near-interface O vacancy in SiO$_{2}$/Si$_{3}$N$_{4}$, 1.5 Å into the amorphous SiO2 from interface 1, at a site bonded to 2 Si; HISS (remark: one site in one model; includes a wider rearrangement of the stack; the carrier is trapped on other atoms nearby; not converged with the cell's size; the same calculation in HSE06 missed its lab check); disproportionation energy U_eff for 2 D^q → D^(q+1) + D^(q−1), q = +1: -2.19 eV
amorphous In-Ga-Zn oxide (In:Ga:Zn = 5:1:6), O atom (neighbours Zn at 1.88 Å (which has 4 O), In at 2.02 Å (5 O), In at 2.12 Å (6 O); 3.77 Å from the defect) at an O vacancy holding one H (charge +1; as H on metal; the missing O was bonded to 1 In, 1 Ga and 2 Zn; nearest metals Zn at 1.9 Å, In at 2.0 Å, Ga at 2.9 Å, Zn at 3.5 Å and Zn at 3.6 Å); r2SCAN ΔSCF (remark: not checked against measurements; a learned potential made the glass; includes a lasting rearrangement of the glass; without the cell's charged background, about 0.2 eV higher per unit of positive charge); XPS chemical shift ΔE$_{b}$ of the O 1s level relative to its mean in the defect-free film: -0.67 eV
β-Si3N4(0001) with 6.0 OH and 6.0 NH per nm², ethanol adsorbed, 1.50 nm² cell, gas at 10 Pa; transition-state theory on HSE06-D3(BJ)//r2SCAN+rVV10 (remark: not checked against measurements; the slab has a lower form); log10 of the equilibrium site occupancy (fraction of sites) by the intact molecule at 250 °C, neglecting reactions: -6.0
CH$_{3}$OH/CoAl(110) with mixed Al/Co termination; detailed balance with unit sticking on r2SCAN+rVV10//rev-vdW-DF2 (remark: the same calculation in rev-vdW-DF2 missed its lab check on binding energies; the slab's lower magnetic state isn't used); lg(k$_{des}$/s⁻¹) at T = 200 °C: 9.5; lg(k$_{des}$/s⁻¹) at T = 300 °C: 10.5; lg(k$_{des}$/s⁻¹) at T = 400 °C: 11.2